rev-vdW-DF2 gives the reaction (CH3)2NNH2* → N(CH3)2* + NH2* on Ru(0001) precovered with 1.3 cod per nm² (1.59 nm² cell, cod: 1,5-cyclooctadiene) a d(N–N) at the saddle point for the bond being cleaved of 1.87 Å, a modulus of the imaginary harmonic frequency of the transition structure on a rigid slab of 386 cm-1, a q_Bader(ads) at the TS of -0.15 e and a ZPE difference between transition state and initial state of -0.10 eV.